DFT results

Q: What does optB86b-vdW on r2SCAN geometries give for the W_Al defect in NiAl in Pm-3m (remark: not checked against measurements)?
A: The W impurity formation energy, referenced to bulk W and bulk Al is 2.33 eV.

Q: What does hybrid DFT (HSE06) give for the Mo_i defect in monoclinic HfO2 (most stable geometry for each charge state) (remark: not checked against measurements)?
A: The relaxation volume of the defect with charge +2, electron chemical potential at the VBM is 8.3 Å3 and the ΔV_rel (q = +2, EF = EC) is 8.5 Å3.

Q: What does rev-vdW-DF2//r2SCAN+rVV10 give for the reaction [C4H7O2]* + Ru(EtCp)2 → EtCp* + [C4H7O2]Ru(EtCp) (Ru(EtCp)2 = bis(ethylcyclopentadienyl)ruthenium) at a full inhibitor layer of butanoic acid (bound by nPrCOOH + OH* → C4H7O2* + H2O; 3.4 per nm²) on a-SiO2 with an OH site density of 4.1 sites/nm² (1.45 nm² surface unit cell) (remark: not checked against measurements; a higher saddle may lie on the way; from a constrained structure, not a true saddle; one patch of a glass that a learned potential made; the slab has a lower form)?
A: The apparent activation energy relative to the separated reactants is 3.17 eV and the activation barrier from the adsorbed state is 3.97 eV.

Task: estimate the RPBE + defect scattering theory result for the Pt_Si defect in Ni2Si in Pnma (remark: not checked against measurements).
Answer: orientationally averaged specific residual resistivity (dilute limit) 23.2 μΩ cm per at.%

Task: estimate the hybrid DFT (HSE06) result for H interstitial in low-density amorphous InGaZnO4 (5.24 g/cm³) (mean over 4 sites with 1 In + 1 Zn around the site, Fermi level at the conduction band minimum, against ½H2) (remark: a learned potential made the glass; not checked against measurements).
Answer: formation energy E_f of the -1 charge state (-1 state restricted to the hydride) 1.00 eV

Q: What does ωB97X-D3(BJ) give for the gas-phase ligand exchange Ir(acac)(CO)2 + Zn(C2H5)2 → Ir(C2H5)(CO)2 + Zn(C2H5)(acac) (acac: acetylacetonate)?
A: The transition-state entropy at 298 K and 1 bar (relative to the separated reactants, singlet path) is -192.3 J/(mol K) and the zero-point contribution to the transition-state enthalpy (relative to the separated reactants, singlet path) is 1.3 kJ/mol.

Q: What does DFT (r2SCAN) give for an O atom (bonded to 1 In, 2 Ga and 1 Zn; 3.41 Å from the defect) at an O vacancy (charge +2; the missing O was bonded to 3 In; nearest metals In at 2.3 Å, In at 2.4 Å, In at 2.7 Å, Ga at 3.0 Å and Zn at 3.1 Å) in amorphous In-Ga-Zn-O (In:Ga:Zn = 4:2:3) (remark: such values missed their lab check; a learned potential made the glass; includes a lasting rearrangement of the glass)?
A: The C_Q (e²qQ/h) of ¹⁷O is -1.41 MHz and the asymmetry parameter η of the electric field gradient tensor is 0.82.

Task: estimate the DFT (r2SCAN) result for an In atom (bonded to 5 O; 3.52 Å from the defect) at an O vacancy (charge +2; the missing O was bonded to 4 In; nearest metals In at 2.1 Å, In at 2.2 Å, In at 2.3 Å, In at 2.7 Å and In at 3.5 Å) in In2O3 with an amorphous structure (remark: not checked against measurements; a learned potential made the glass; the structure isn't a minimum in HSE06; includes a lasting rearrangement of the glass; without the cell's charged background, about 0.2 eV higher per unit of positive charge; with the core hole its sign may differ).
Answer: In 1s XPS binding energy shift (initial-state approximation) referenced to the mean of all In sites in the defect-free film 0.48 eV and ΔEB(In 1s, initial state) with respect to the same site in the defect-free cell 0.33 eV

Q: What does rev-vdW-DF2 give for SiF2N(CH3)2/MoSi2(10-11) (hexagonal phase, Si termination)?
A: The shortest N–Si bond length between adsorbate and surface is 2.01 angstrom, the shortest Si–Mo bond length between adsorbate and surface is 2.48 angstrom, the shortest Si(adsorbate)–Si(surface) bond length is 2.75 angstrom, the internal C-N bond length of the adsorbate is 1.49 angstrom, the internal N-Si bond length of the adsorbate is 1.92 angstrom and the longest silicon-fluorine bond length in the adsorbate is 1.63 angstrom.

Task: estimate the PBE0-D3(BJ)/SMD//B3LYP-D4 with no outer waters result for the aqueous conversion of [MoO3(C2H4NO2)(H2O)]⁻ (distorted octahedral, singlet, ligand bound by 1 amine N and 1 carboxyl O) to [MoO2(C2H4NO2)(OH)2]⁻ (octahedral, singlet, ligand bound by 1 amine N and 1 carboxyl O) (balanced by liquid water; ligand, in any protonation state: glycinate) (remark: not checked against measurements).
Answer: standard Gibbs energy change (ΔG°, 25 °C) 8.0 kJ mol⁻¹

Q: What does transition-state theory on r2SCAN+rVV10 give for the reaction Ru(tmm)(CO)3 → Ru(tmm)(CO)2* + CO* (Ru(tmm)(CO)3 = tricarbonyl(trimethylenemethane)ruthenium) at a full inhibitor layer of aniline (bound by aniline → C6H6N* + H*; 4.5 per nm²) on clean TiSi2(001) with the C54 structure (lateral cell area 1.57 nm², under 10 Pa of gas) (remark: not checked against measurements; from a constrained structure, not a true saddle; the final products' energy is unknown; the inhibitors move aside, over an unknown barrier; the slab has a lower form; with estimated vibrations)?
A: The log10 of the site-normalized net reaction rate in s⁻¹ at 150 °C, with competing channels neglected is -51.2, the log10 of the site-normalized net reaction rate in s⁻¹ at 250 °C, with competing channels neglected is -41.8 and the log10 of the site-normalized net reaction rate in s⁻¹ at 350 °C, with competing channels neglected is -35.5.

Q: What does one-shot HSE06 on r2SCAN+rVV10 orbitals and geometries give for a freestanding Hf0.5Zr0.5O2 membrane with (-101) faces and 8 cation layers, derived from the monoclinic P21/c polymorph (Hf/Zr in alternate layers, double-sided adsorption, 1 HF per side, cell area 35 Å²) (remark: not checked against measurements; sensitive to the arrangement of H; the k-mesh can miss a band edge)?
A: The ionisation energy (mean of both faces) is 8.36 eV, the depth of the conduction band minimum below the vacuum level, averaged over both faces is 2.77 eV and the theoretical E_gap (counting any surface states) is 5.60 eV.

Q: What does optB88-vdW//rev-vdW-DF2 give for the reaction Ti(CH3)Cl* → TiCl* + CH3* on Al-terminated γ-TiAl(110) (remark: this method puts whole depositions too far uphill)?
A: The reaction energy E_rxn, non-interacting separate adsorbates is 0.68 eV.

Q: What does DD-PBE0 give for oxygen interstitial defect in a-In-Zn-O, In/Zn = 1/5 (at a site where it relaxes in charge state 0 to a peroxide ion, with O–Zn bonds of 1.99, 2.01 and 2.30 Å on one O and 1.96 and 2.05 Å on the other) (remark: a learned potential made the glass; not checked against measurements, and a related check on crystals missed; a single hole may be bound too weakly; one site in one model)?
A: The (-/0) level's depth below the conduction band minimum is 0.15 eV, the (2-/-) level's depth below the conduction band minimum is 1.20 eV, the (-/0) level relative to the valence band maximum is 2.52 eV and the (2-/-) level relative to the valence band maximum is 1.47 eV.

Q: What does DFT (r2SCAN) give for CrB-type ScSi in Cmcm (remark: not checked against measurements)?
A: The ballistic conductance per unit area across the (111) plane is 0.608 ×10¹⁵ S/m² and the direction-averaged specific Sharvin conductance is 0.501 ×10¹⁵ S/m².

Task: estimate the r2SCAN+rVV10 result for the reaction Si-CH3 + NH3 → Si-NH2 + CH4 of one molecule with one Si-CH3 bond in a-SiC:H (42 at.% H, Si40C44H60) (at one 1.89 Å bond picked as typical, with the attacked Si bonded to 4 C, and the leaving C to 3 H and 1 Si at angles of 104°, 109° and 122° to the bond, with the molecule beside it, before it reacts) (remark: the glass is a bond-switching model).
Answer: net atomic charge on the attacked Si (Bader) 2.79 e, Bader charge on the leaving C atom -0.70 e, QTAIM charge of the molecule's N atom -1.20 e and QTAIM charge of the transferred H atom 0.40 e

Task: estimate the ωB97X-D3(BJ) result for gaseous SiH3(NEt2)⁺ (doublet, cation of: (diethylamino)silane).
Answer: zero-point energy 4.493 eV

Q: What does B2GP-PLYP-D3(BJ)//ωB97X-D3(BJ) give for the gas-phase dissociative ionization e⁻ + tBuOH → (CH3)2COH + CH3⁺ + 2 e⁻ (parent molecule: tert-butanol) (remark: this method's mean absolute error is over its lab check's limit)?
A: The thermochemical threshold at 0 K is 13.27 eV.

Task: estimate the r2SCAN + T-matrix result for the Zn_C defect in beta-SiC (+4 charge state, Zn relaxes to an interstitial-like position next to the vacated site) (remark: not checked against measurements; the defect's scattering is probably a little low; a weak resonance can come from the cell's size).
Answer: resonant frequency of phonon–defect scattering 3.4 THz

Q: What does B2GP-PLYP-D3(BJ)//ωB97X-D3(BJ) give for the gas-phase dissociative electron attachment e⁻ + TiCl3(OAc) → TiCl2(OAc)⁻ + Cl (remark: not checked against measurements)?
A: The thermochemical threshold at 0 K is 2.05 eV.

Task: estimate the binary-encounter-Bethe (BEB) theory on Hartree-Fock orbitals with an ωB97M-V threshold result for gaseous CrO2(OH) (name: hydroxodioxochromium) (remark: not checked against measurements; its ionization threshold is unsure; Hartree-Fock's electronic state may differ from DFT's).
Answer: total EI cross section (12 eV) 0.0359 Å², total EI cross section (15 eV) 0.273 Å², total EI cross section (20 eV) 1.30 Å², total EI cross section (30 eV) 3.39 Å², total EI cross section (50 eV) 5.56 Å² and total EI cross section (70 eV) 6.43 Å²

Q: What does r2SCAN molecular dynamics give for the recoil ejection of Ge from the surface of bare p(2×2)-reconstructed Si0.5Ge0.5(100) surface with buckled dimers (kick 25° from the outward normal at a random open azimuth to the Ge atom, which has 2 Ge-Ge and 1 Ge-Si bonds to the surface and is outermost, 1.22 nm² cell at 0 K) (remark: not checked against measurements)?
A: The minimum recoil energy for ejection is 6.53 eV and the ratio of the threshold recoil energy Tth to the fixed-atom removal energy E_rem is 1.19.

Q: What does LAK on r2SCAN geometries give for a Zn atom (bonded to 4 O at 1.86 to 2.19 Å) in amorphous In-Ga-Zn-O (In:Ga:Zn = 3:1:2) (quenched sample no. 7, free of defects) (remark: such values missed their lab check; a learned potential made the glass)?
A: The ⁶⁷Zn C_Q is -32.9 MHz.

Q: What does HSE06 (relaxed in HSE06) give for an O vacancy occupied by two H in amorphous In-Ga-Zn oxide with In:Ga:Zn = 1:1:4 (mean value over the sites) (remark: a learned potential made the glass; not checked against measurements)?
A: The reaction energy (eV/H) for vacancy filling from gaseous H2, empty q = 0, filled q = 0, Fermi level pinned at the CBM, negative = favorable is 0.05 eV and the reaction energy (eV/H) for vacancy filling from gaseous H2, empty q = +2, filled q = 0, Fermi level pinned at the CBM, negative = favorable is -0.18 eV.